With GW (G0W0 from PBE), we obtain for cubic boron nitride (F-43m, No. 216) (-4.5% biaxial strain in the (001) plane) a computed band gap of 5.49 eV. As measured, unstrained BN (cubic (zincblende), F-43m) has a band gap of 6.0 eV (indirect).
Calculations on half-Heusler lithium zinc phosphide with GW (G0W0 from PBE) yield a computed minimum vertical band gap of 2.378 eV.